Calculated properties

V3B2 (P4/mbm) by r²SCAN => resistivity at 300 K 9.7 μΩ cm [experimental value: resistivity 19 μΩ cm]
KRhS₂ (#164) by GGA-PBEsol => computed band gap 1.03 eV
Ag₂GeTe₄Zn (#82) by HSE => computed smallest direct gap 0.875 eV
Br₆CoPt (#148) by PET-OMat-S (machine-learned potential) => elastic constant C44 15.25 GPa, Poisson's ratio (Hill average) 0.294, longitudinal speed of sound in a polycrystal 2.786 km/s, transverse speed of sound in a polycrystal 1.505 km/s, elastic Debye temperature 168.9 K
ClHLi₂O (#99) by rVV10 (remark: doubtful) => hole mass (harmonic mean over directions) 1.484 m_e
ordered Hg₀.₅Cd₀.₅S (#156) by GGA-PBEsol => bulk modulus 61 GPa
DyNaS₂ (#166), -1% biaxial strain in the (11-20) plane by MACE-MPA-0 (machine-learned potential) => energy relative to the unstrained cell 1.295 meV/atom, mean in-plane stress, positive in tension -0.905 GPa
BrCl₃F₄K₂Ti₂ (#107) by r²SCAN (remark: doubtful: the run may have ended in a false, metastable or unconverged electronic or spin state) => density of states within about 0.4 eV of the Fermi level 0.363 states/eV per atom, highest zone-centre vibration of the computed cell 542.9 cm⁻¹